formula; symmetry; case; functional; remark; result
a bilayer of α-In2Se3-type In2Te3 (fourfold side up) on α-In2Se3-type In2Te3 (fourfold side down) sliding from AbBcA BaCcB to AbBcA CbAaC stacking; -; sites lettered from the bottom, anions in capitals; LDA; "not checked against measurements; a layer's own planes slip at some shifts, so it may keep its form only by symmetry"; "lattice constant a (taken from the isolated layer and kept fixed) 4.264 Å; shift in the vacuum electrostatic potential step, Δ(V_above − V_below) -159.2 mV; switchable 2D polarization (half the absolute change in out-of-plane dipole moment per unit area) 0.705 pC/m; maximum interfacial shear stress between the sliding layers 513 MPa"
TaSi2; P6222; Y on Ta's site, rich limits set by the pure elements or spontaneous vacancies, ignoring other compounds; RPBE on r²SCAN geometries; not checked against measurements; "solution energy of Y under Ta-rich conditions, relative to bulk Y 1.38 eV; solution energy of Y under Si-rich conditions, relative to bulk Y 0.05 eV"